[HSE06] 2H-tungsten(IV) selenide (P6₃/mmc), V_Se-N_Se complex, 2H stacking, experimental cell dimensions, defect charge +1, trigonal C3v configuration: ⟨d(N–W)⟩ over 3 W neighbors of the defect N = 1.939 angstrom